Calculated properties

Calculations on Cs₂KYCl₆ [Fm3̄m, #225] with r²SCAN+rVV10 yield a bulk elastic modulus of 21 GPa.
With r²SCAN, we obtain for LuPt₂Si [Pnma, #62] a bulk elastic modulus of 170 GPa.
Calculations on ordered Mg₀.₄Zn₀.₆Se₀.₂S₀.₈ [I4̄m2, #119] with r²SCAN yield a bulk elastic modulus of 68 GPa.